{"formula": "wurtzite gallium nitride", "sg": "No. 186", "case": "In-F pair (In_{Ga}–Fᵢ), in its lowest form at each charge", "xc": "hybrid DFT (HSE06)", "remark": "not checked against measurements", "relaxation volume at charge -1, Fermi level at the top of the valence band [Å^3]": 14.9, "charge-state -1 relaxation volume, Fermi level pinned to the conduction band edge [Å^3]": 8.8, "dΔE_f/dε for (001) in-plane biaxial strain (positive in tension), q = -1, εF = 0 at the VBM [meV/%]": -272, "strain derivative of the defect formation energy for uniaxial stress along [100] (tensile strain positive), charge state -1, EF at the VBM, minimum over defect orientations [meV/%]": -99, "upper limit over orientations of the formation energy vs. tensile strain slope, uniaxial stress along [100], charge -1, Fermi energy at the valence band edge [meV/%]": -89}
{"formula": "H₃PO₄-induced splitting of ScCl₂(H₂O)-NHSc(OH)₂(H₂O) (ScN model cluster) at its Sc–N bond under aqueous conditions", "case": "3 further explicit waters, etchant at 1 mol/L, a path on which the metal first binds the new group", "xc": "PBE0-D3(BJ)/SMD//B3LYP-D4", "remark": "this method missed its lab check; no saddle was found, so a constrained structure stands in for it; includes the metal's uptake of water; the metal may hold too few waters; forms with a further bridge, which can be much lower, were left out", "G(TS2) − G(separated reactants) for the Sc–N bond-breaking step at 25 °C [kJ mol⁻¹]": -76.2}
{"formula": "HfSi(210) surface reaction CH₃CCHC* → CH₂CCHC* + H* (Si-terminated slab, cell edges b < c < a)", "xc": "harmonic transition-state theory on r²SCAN+rVV10//rev-vdW-DF2", "remark": "the same calculation in rev-vdW-DF2 missed its lab check on barriers", "decadic logarithm of the forward rate coefficient in s⁻¹ at 200 °C": 4.0, "decadic logarithm of the forward rate coefficient in s⁻¹ at 300 °C": 5.6, "decadic logarithm of the forward rate coefficient in s⁻¹ at 400 °C": 6.7, "log10(k_rev/s⁻¹) at 300 °C, per site at unit coverages": 7.9}
{"formula": "In₂O₃ with an amorphous structure", "case": "In atom (bonded to 5 O; 3.09 Å from the defect) at interstitial H (charge -1; as H on metal; nearest metals In at 1.7 Å, In at 3.1 Å, In at 3.1 Å, In at 3.2 Å and In at 3.5 Å)", "xc": "DFT (r2SCAN)", "remark": "not checked against measurements; a learned potential made the glass; usually not the lowest form at this charge; includes a lasting rearrangement of the glass; without the cell's charged background, about 0.2 eV higher per unit of positive charge; with the core hole its sign may differ", "ΔEB(In 1s, initial state) with respect to the pristine-film In average [eV]": -0.04, "initial-state chemical shift of the In 1s XPS binding energy from the same atom's defect-free value [eV]": 0.04}
{"formula": "Al₃Y", "sg": "No. 194", "case": "O-vacancy pair (Oᵢ–V_{Al}), in a hole beside the vacant site", "xc": "DFT (r2SCAN)", "relaxation volume in a 288-site supercell [Å^3]": -0.1, "nearest defect atom–Al distance [Å]": 1.87, "d(O–vac) [Å]": 2.42, "QTAIM charge of the O defect atom [e]": -1.73}
{"formula": "gaseous ZrF3", "case": "name: zirconium trifluoride", "xc": "binary-encounter-Bethe (BEB) theory on G0W0 levels//ωB97X-D3(BJ)", "remark": "not checked against measurements", "σ_max (total electron-impact ionization) [Å²]": 7.85, "electron energy at the ionization cross section maximum [eV]": 102}
{"formula": "N_O with an additional H near the a-SiO₂/a-InGaZnO₄ interface, model 2", "case": "6.4 Å into the amorphous InGaZnO4 from interface 1", "xc": "DFT (r2SCAN)", "remark": "one site in one model; its depth differs with its charge; not checked against measurements", "EB, positive when bound, relative to interstitial H 5.0 Å deep in amorphous InGaZnO₄, EF at the centre of the amorphous InGaZnO₄ gap [eV]": 0.43, "Eb(H) referenced to H interstitial 5.0 Å inside a-InGaZnO₄, bound > 0, EF = EC of a-InGaZnO₄ [eV]": 0.43}
{"formula": "cassiterite (tin dioxide)", "case": "F-Zn pair (F_{O}–Zn_{Sn}), charge 0, spin 1/2, about Cs symmetry, nucleus: Sn with 6 O at 2.03 to 2.09 Å, 4.8 Å from the atom with the most spin, mean of 2 alike", "xc": "hybrid DFT (HSE06)", "integrated spin magnetization in the atom's Voronoi volume [electrons]": 0.000}